[DFT-PBE] Nb2V2GaC3 [P63/mmc]: lattice constant a = 3.041 Å, cell length c = 23.56 Å